DFT results

formula & method & remark & result \\
\hline
Fm-3m LiF(100) on R-3m Ba3As2O8(01-15) & r2SCAN+rVV10 & - & work of interfacial separation 0.613 J/m^2; shortest nearest-neighbour distance across the interface 1.96 angstrom; interface dipole Δ -0.629 eV \\
Fm-3m Au(100) on I4/mmm ZrAl3(001) & r2SCAN+rVV10 & - & work of interfacial separation 3.53 J/m^2; shortest nearest-neighbour distance across the interface 2.65 angstrom; interfacial contact potential 0.889 eV \\
tetragonal CoSn2 (110) deposited on monoclinic ZnSiO3 (100) & r2SCAN+rVV10 & this method failed a lab check: work of separation & work of interfacial separation 1.43 J/m^2 \\
3C-Ag (100) deposited on 4H SiC (10-10) & r2SCAN+rVV10 & this method failed a lab check: work of separation & work of interfacial separation 2.11 J/m^2 \\
hexagonal Co (10-10) deposited on C-type Lu2Si2O7 (110) & r2SCAN+rVV10 & this method failed a lab check: work of separation & work of interfacial separation 1.13 J/m^2 \\
cubic ScSb (100) deposited on tetragonal Ba4Sb2O (001) & r2SCAN+rVV10 & this method failed a lab check: work of separation & work of interfacial separation 0.504 J/m^2 \\
Im-3m Mo(110) on P2/c YTaO4(010) & r2SCAN+rVV10 & this method failed a lab check: work of separation & work of interfacial separation 1.37 J/m^2 \\
ζ-Fe2N-type W2C (010) deposited on Chevrel-phase Mo3Te4 (10-11) & r2SCAN+rVV10 & - & work of interfacial separation 2.24 J/m^2; shortest nearest-neighbour distance across the interface 2.73 angstrom; interfacial contact potential -0.437 eV \\
hexagonal Tm (10-10) deposited on cubic CaS (100) & r2SCAN+rVV10 & this method failed a lab check: work of separation & work of interfacial separation 0.852 J/m^2 \\
cubic spinel ZnAl2S4 (110) deposited on orthorhombic K2S3 (100) & r2SCAN+rVV10 & - & work of interfacial separation 0.619 J/m^2; shortest nearest-neighbour distance across the interface 2.37 angstrom; interface dipole Δ 0.945 eV \\
P63/mmc Re(0001) on P42/mnm MoO2(101) & r2SCAN+rVV10 & - & work of interfacial separation 3.63 J/m^2; shortest nearest-neighbour distance across the interface 2.02 angstrom \\
cubic Ir (100) deposited on tetragonal FePd (001), fit 2 & r2SCAN+rVV10 & - & work of interfacial separation 6.76 J/m^2; shortest nearest-neighbour distance across the interface 2.65 angstrom; interfacial contact potential 1.26 eV \\
B3 AlSb (110) deposited on cubic PbS (110), fit 3 & r2SCAN+rVV10 & - & work of interfacial separation 1.18 J/m^2; shortest nearest-neighbour distance across the interface 2.29 angstrom; interface dipole Δ 0.811 eV \\
tetragonal TiAl (101) deposited on hexagonal Nb2AlC (0001) & r2SCAN+rVV10 & - & work of interfacial separation 4.52 J/m^2; shortest nearest-neighbour distance across the interface 2.66 angstrom; interfacial contact potential -0.405 eV \\
hexagonal Ti (0001) deposited on β-BaCu4S3 (021) & r2SCAN+rVV10 & this method failed a lab check: work of separation & work of interfacial separation 3.19 J/m^2 \\
cubic NiAl (110) deposited on hexagonal Hf (0001), fit 4 & r2SCAN+rVV10 & - & work of interfacial separation 3.85 J/m^2; shortest nearest-neighbour distance across the interface 2.50 angstrom; interfacial contact potential 0.306 eV \\